With HSE12, we obtain for tetragonal Fe2Pt5Zn (space group I4/mmm, #139) (spins ferromagnetic) a net magnetization of 1.1 μB/atom.
Calculations on monoclinic Al4CoCu2 (space group C2/m, #12) (+3% biaxial strain in the (001) plane, other dimensions held) with r²SCAN yield an average nearest-neighbour interatomic distance of 2.570 Å, a shortest Cu nearest-neighbour distance of 2.620 Å and a maximum first-shell bond length around copper of 2.857 Å.
With GGA-PBEsol, we obtain for trigonal CdMg2S4Zn (space group P3m1, #156) (P3m1 order with 40% unlike pairs) a volume per atom of 22 A^3/atom.
Calculations on monoclinic As3NRu2 (space group Pm, #6) with r²SCAN yield a mean distance between the nitrogen site and the 4 closest atoms of 2.169 Å.